Calculated properties

Ca4PdAl3 [Pmm2] / r2SCAN / unscreened free-carrier plasma energy ħω_p 3.53 eV / smallest principal Drude plasma energy ħω_p 1.88 eV / energy of the lowest plasmon mode 11.25 eV / plasmonic quality factor −ε1/ε2 at 633 nm 0.63 / solar absorptance αs (opaque) 36 % / luminous transmittance of a 10 nm thick film 38 %